Computed values

gaseous PbBr⁺, singlet, cation of: lead monobromide
functional: ωB97X-D3(BJ)
Hirshfeld charge q(Pb): 1.02 e
Hirshfeld charge q(Br): -0.02 e

gaseous PbF, name: lead monofluoride
functional: ωB97X-D3(BJ)
Hirshfeld charge q(Pb): 0.38 e
Hirshfeld charge q(F): -0.38 e
Hirshfeld ρ_s(Pb): 0.96
Hirshfeld ρ_s(F): 0.04

gaseous PbF2, name: lead difluoride
functional: ωB97X-D3(BJ)
Hirshfeld charge q(Pb): 0.73 e
Hirshfeld charge q(F) per atom: -0.36 e

gaseous PbCl3⁻, singlet, anion of: lead trichloride
functional: ωB97X-D3(BJ)
Hirshfeld charge q(Pb): 0.29 e
Hirshfeld charge q(Cl) per atom: -0.43 e

gaseous PbH4, name: lead tetrahydride
functional: ωB97X-D3(BJ)
Hirshfeld charge q(Pb): 0.30 e
Hirshfeld charge q(H) per atom: -0.08 e

gaseous PbI2, name: lead diiodide
functional: ωB97X-D3(BJ)
Hirshfeld charge q(Pb): 0.43 e
Hirshfeld charge q(I) per atom: -0.22 e

gaseous PbMe4, name: tetramethyllead
functional: ωB97X-D3(BJ)
Hirshfeld charge q(Pb): 0.49 e
Hirshfeld charge on each CH3 ligand: -0.12 e

gaseous PbCl4⁺, doublet, cation of: lead tetrachloride
functional: ωB97X-D3(BJ)
Hirshfeld charge q(Pb): 0.73 e
min. signed Hirshfeld charge on one Cl atom: 0.03 e
most positive stockholder (Hirshfeld) charge of any Cl atom: 0.11 e
Hirshfeld ρ_s(Pb): 0.01
least positive Hirshfeld spin population of any chlorine atom: -0.01
maximum Hirshfeld spin population ρ_s(Cl): 0.50

gaseous PbOCl2, name: dichlorooxolead
functional: ωB97X-D3(BJ)
Hirshfeld charge q(Pb): 0.74 e
Hirshfeld charge q(O): -0.41 e
Hirshfeld charge q(Cl) per atom: -0.17 e

gaseous PbS2⁺, doublet, cation of: lead disulfide
functional: ωB97X-D3(BJ)
Hirshfeld charge q(Pb): 0.84 e
min. signed Hirshfeld charge on one S atom: -0.02 e
most positive stockholder (Hirshfeld) charge of any S atom: 0.18 e
Hirshfeld ρ_s(Pb): 0.00
least positive Hirshfeld spin population of any sulfur atom: 0.10
maximum Hirshfeld spin population ρ_s(S): 0.90

gaseous PbH2⁻, doublet, anion of: lead dihydride
functional: ωB97X-D3(BJ)
Hirshfeld charge q(Pb): -0.56 e
Hirshfeld charge q(H) per atom: -0.22 e
Hirshfeld ρ_s(Pb): 0.96
Hirshfeld spin population on each H atom: 0.02

gaseous PbOF⁺, singlet, cation of: fluorooxolead
functional: ωB97X-D3(BJ)
remark: a ground state's spin is unsure
Hirshfeld charge q(Pb): 1.18 e
Hirshfeld charge q(O): -0.16 e
Hirshfeld charge q(F): -0.02 e

gaseous PbO⁺, doublet, cation of: lead monoxide
functional: ωB97X-D3(BJ)
Hirshfeld charge q(Pb): 1.19 e
Hirshfeld charge q(O): -0.19 e
Hirshfeld ρ_s(Pb): 0.03
Hirshfeld ρ_s(O): 0.97

gaseous PbS2, name: lead disulfide
functional: ωB97X-D3(BJ)
Hirshfeld charge q(Pb): 0.60 e
Hirshfeld charge q(S) per atom: -0.30 e

gaseous PbH, name: lead monohydride
functional: ωB97X-D3(BJ)
Hirshfeld charge q(Pb): 0.16 e
Hirshfeld charge q(H): -0.16 e
Hirshfeld ρ_s(Pb): 0.98
Hirshfeld ρ_s(H): 0.02

gaseous PbI4⁺, doublet, cation of: lead tetraiodide
functional: ωB97X-D3(BJ)
Hirshfeld charge q(Pb): 0.39 e
min. signed Hirshfeld charge on one I atom: 0.12 e
most positive stockholder (Hirshfeld) charge of any I atom: 0.18 e
Hirshfeld ρ_s(Pb): 0.01
least positive Hirshfeld spin population of any iodine atom: -0.01
maximum Hirshfeld spin population ρ_s(I): 0.50